Calculated properties

formula  space group  case  method  remark  result  experiment
TaVC  P3m1  neutral interstitial vanadium, 27 atoms per supercell  PBE  -  density of states within about 0.4 eV of the Fermi level 0.478 states/eV per atom  -
SrCaBr4  R-3m  (11-20) surface, 10.4 Å film  LDA  -  calculated smallest direct gap 3.932 eV  -
Hf2Zr2CN3  R3m  -  PBEsol  -  density of states within about 0.2 eV of the Fermi level 0.286 states/eV per atom  -
CoNi  R-3m  neutral Co vacancy (V_Co), Co-rich limit, 32-atom supercell  PET-OMat-S (machine-learned potential)  -  defect formation energy 1.63 eV  -
(1 1 0) Heusler TiAlRu2 surface  -  4.3 Å thick  PBEsol  -  mean distance to the nearest neighbour 2.469 Å; distance between the film's outermost nuclei 2.252 Å; shortest distance between two atoms 2.435 Å  -
CaPd5  P6/mmm  Sr substituting for Ca, 1 in 6  r²SCAN+SOC  doubtful: it includes the strain energy of another functional's geometry  substitution energy -0.05 eV  -
(1 1 1) tungsten surface  -  5.5 Å thick  revPBE  -  work function 4.06 eV  work function 4.44 eV (single crystal, (111) face, recommended from several methods)
C2Si  P3m1  Ga substituting for C (site 4 of 4), 25% Ga  r2SCAN  -  mean distance from the doped site to its nearest neighbour 2.098 Å; change in volume per atom 23.74 %  -
Sn2ZnO3  -  sheet  HSE06  -  ionization energy 5.78 eV  -
Sc2GaAl3N6  Cm  -  PBEsol  -  mean electron mass 0.77 m_e  -
boron nitride  P-6m2  S at the N position (S_N) (site 1 of 2), 1/18 substitution  HSEsol  -  net spin moment of the cell 1 μB  -
AlVTe4  P2/m  2D sheet, N = 2 layers  LDA  doubtful  largest spin moment on one atom 0.712 μB  -
TiBrCl  P4/nmm  (100) surface, 6.9 Å film  PBE  -  largest spin moment on one atom 1.462 μB  -
wurtzite aluminium phosphide  P6_3mc  neutral O interstitial (O_i), P-rich limit, 48-atom supercell  r²SCAN+D3(BJ)-ATM  -  defect formation energy -1.84 eV  -
SnPtS2Se2  P2/m  sheet, 3 layers  LDA  -  ionization energy 5.96 eV  -
CoNi2Al3  Cmmm  (100) surface, 4.0 Å film  PBEsol  -  surface energy 2.01 J/m2  -